Formula	Space group	System	Theory	Remark	Result
TiFeCoGa	F$\bar{4}$3m, #216	holes	r2SCAN with spin–orbit coupling	The undoped crystal's own electrons and holes change the coefficient by 10 μV/K or more up to 10¹⁹ per cm³ at 300 K, up to 10²⁰ at 600 K and up to 10²⁰ at 900 K, and the second set's often at heavier doping and lower temperature too. Those values hang on the gap, and on giving electrons and holes the same relaxation time. HSE06 gives these bands a gap of 1.01 eV	Seebeck coefficient at 900 K (doping 1e+18 per cm³) 26 μV/K; Seebeck coefficient at 900 K (doping 1e+19 per cm³) 28 μV/K; Seebeck coefficient at 900 K (doping 1e+20 per cm³) 52 μV/K; Seebeck coefficient at 900 K (doping 1e+21 per cm³) 76 μV/K
Ag$_2$PO$_3$F	C2/c, #15	-	r²SCAN	-	electron Frohlich coupling 2.81; electron polaron binding 95 meV; electron polaron mass 0.85 m_e; mean longitudinal polar phonon 33 meV
SrAg$_2$Ge$_2$	I4/mmm, #139	-	r²SCAN	-	mean linear thermal expansion at 300 K 18.3 ppm/K; fully quasi harmonic thermal expansion at 300 K 21.0 ppm/K; electrons part of thermal expansion 0.1 ppm/K; mean Gruneisen parameter at 300 K 1.96; thermal pressure at 300 K 3.7 MPa/K; zero point swelling 0.47 % of volume
K$_2$Zr(NH$_2$)$_6$	R$\bar{3}$c, #167	-	r²SCAN	-	isochoric specific heat at 298 K 1.05 J/(g K)
Ag$_2$CdSnS$_4$	Pm, #6	-	r2SCAN+rVV10	-	vibrational free energy (50 K) 29 meV/atom; vibrational free energy (100 K) 22 meV/atom; vibrational free energy (200 K) -4 meV/atom; vibrational free energy (298 K) -41 meV/atom; vibrational free energy (600 K) -195 meV/atom; vibrational free energy (1000 K) -458 meV/atom
Mg2TaN3	C2/m	-	r²SCAN	-	strongest infrared line 283 cm-1; strongest infrared line's intensity 1964 km/mol; total infrared intensity 10878 km/mol; highest polar longitudinal frequency 734 cm-1
ZrFeRhAl	F$\bar{4}$3m, #216	T = 600 K	r²SCAN	-	median free path (heat carriers) 24 nm; median speed (heat carriers) 3.2 km/s; median lifetime (heat carriers) 7.0 ps
delafossite CuGaO$_2$	-	T = 600 K	r²SCAN	-	median free path (heat carriers) 30 nm; median speed (heat carriers) 3.5 km/s; median lifetime (heat carriers) 6.9 ps
WSe2	P-6m2	-	r2SCAN and r2SCAN+rVV10	signs depend on the cell's orientation	electrons' part of the Pockels coefficient (r22) -0.12 pm/V
Ba$_3$Fe$_2$SnO$_9$	P$\bar{3}$m1, #164	-	r2SCAN+U	-	rms displacement at 298 K (Ba, c) 0.070 Å; rms displacement at 298 K (Ba, perpendicular to c) 0.070 Å; rms displacement at 298 K (Fe, c) 0.062 Å; rms displacement at 298 K (Fe, perpendicular to c) 0.065 Å; rms displacement at 298 K (Sn, c) 0.057 Å; rms displacement at 298 K (Sn, perpendicular to c) 0.055 Å
PtGeS$_4$	C2/m, #12	-	HSE06	-	electronic permittivity 8.72; refractive index 2.95; birefringence 0.872; reflectance below the gap 0.244; electronic polarisability 20.1 Å³ per formula unit
GaPO$_2$S$_2$	C2, #5	-	r²SCAN	-	highest polar longitudinal frequency 1091 cm-1